First-principles data

PBE0-D3(BJ) gives gaseous V(NtBu)Br3 a V-N bond length (central atom to ligand) of 1.582 Å, a V-Br bond length (central atom to ligand) of 2.299 Å, an IAO atomic charge at the V centre of 1.01 e and a Bader charge of the central V atom of 1.81 e.
r2SCAN+rVV10 predicts that a Ruddlesden-Popper Sr2TiO4 supercell (4 f.u.) in which Pb replaces 1 of the Sr atoms (stress-free, space group Cm) (remark: not checked against measurements) has a maximum deviation of oxygen from its ideal crystallographic position of 0.18 Å.
ωB97M-V//ωB97X-D3(BJ) predicts that the gas-phase dissociation ZnEt(OiPr)⁻ → ZnEt + OiPr⁻ (remark: not checked against measurements; the ion is at best metastable) has an E_diss at 0 K of 1.90 eV.
PBE0-D3(BJ)//ωB97X-D3(BJ) predicts that the gas-phase dissociative electron attachment e⁻ + RuF(CO) → Ru(CO)⁻ + F (remark: not checked against measurements) has a thermochemical reaction threshold ΔE(0 K) of 3.23 eV.